Computed values

Crystal & System & Theory & Remark & Result \\
\hline
clean, OH-free siloxane surface of α-quartz SiO2(0001) & reaction Ta(NMe2)5 → Ta(NMe2)4* + NMe2* (dissociative adsorption), 1.44 nm² supercell & HSE06-D3(BJ)//r2SCAN+rVV10 & not checked against measurements; another bond may react more easily; may be largely strain & reaction energy (from the separated reactants to the product) 2.57 eV \\
reaction C6H6* → cyclo[CCHCHCHCHCH]* + H* on Mo/Si-terminated tetragonal MoSi2(110) & - & r2SCAN+rVV10//rev-vdW-DF2 & not checked against measurements & reaction energy (each species adsorbed separately) 0.13 eV \\